compound	space group	method	result
Tl₂SrO₄	Pnma, #62	DFT (r2SCAN)	mean Bader charge (Tl) 1.54 e; mean Bader charge (Sr) 1.61 e; mean Bader charge (O) -1.17 e
NaAsF6	Fm-3m	DFT (r2SCAN)	mean Bader charge (Na) 0.93 e; mean Bader charge (As) 3.30 e; mean Bader charge (F) -0.71 e
Rb3La2InO6	C2/m	DFT (r2SCAN)	mean Bader charge (Rb) 0.81 e; mean Bader charge (La) 2.07 e; mean Bader charge (In) 1.85 e; mean Bader charge (O) -1.40 e
FrAlH₂	Cmcm, #63	DFT (r2SCAN)	mean Bader charge (Fr) 0.80 e; mean Bader charge (Al) 0.83 e; mean Bader charge (H) -0.81 e
RbTl₂NbBr₈	P2/m, #10	r2SCAN+rVV10	mean Bader charge (Rb) 0.87 e; mean Bader charge (Tl) 0.69 e; mean Bader charge (Nb) 2.13 e; mean Bader charge (Br) -0.55 e
TaRhGa	P-6m2, #187	DFT (r2SCAN)	mean Bader charge (Ta) 1.16 e; mean Bader charge (Rh) -1.07 e; mean Bader charge (Ga) -0.09 e
Ba₂Ir₂Si₂B	C2/m, #12	DFT (r2SCAN)	mean Bader charge (Ba) 1.27 e; mean Bader charge (Ir) -1.73 e; mean Bader charge (Si) 0.39 e; mean Bader charge (B) 0.14 e
Rb3NaMn2O8	P-3m1	r2SCAN+U	mean Bader charge (Rb) 0.88 e; mean Bader charge (Na) 0.90 e; mean Bader charge (Mn) 2.01 e; mean Bader charge (O) -0.94 e